Crystal, Space group, Case, Functional, Surface energy per unit area [J m⁻²]
SF6 (sulfur(VI) fluoride), P-3m1, (10-11) facet, r2SCAN+rVV10, 0.1
cubic Laves phase Cr2Ta(331) surface, -, without spin polarization, DFT (r2SCAN), 3.7